Simulation summary

Task: estimate the BLYP result for TaNbSnO₆ [Cm, monoclinic] (remark: doubtful: the cell and its end members may not have kept one structure).
Answer: enthalpy of mixing ΔH_mix from the C2/m end members Ta₂SnO₆ and Nb₂SnO₆ -2.153 meV/atom